- orthorhombic Co₂Sc₃Ge₃ in Cmcm: DFT-r2SCAN (remark: metallic, and in good metals electrons carry most of the heat) bulk/shear modulus ratio 1.58, speed of sound (longitudinal) 5.99 km s⁻¹, transverse wave speed cT 3.51 km s⁻¹, average speed of sound 3.89 km s⁻¹, characteristic Debye temperature Θ 455 K, κ_min 1.1 W/(m·K)
- MgNi6Al5 in Immm: DFT-r2SCAN (remark: metallic, and in good metals electrons carry most of the heat) bulk/shear modulus ratio 2.12, speed of sound (longitudinal) 6.65 km s⁻¹, transverse wave speed cT 3.58 km s⁻¹, average speed of sound 4.00 km s⁻¹, characteristic Debye temperature Θ 520 K, κ_min 1.5 W/(m·K)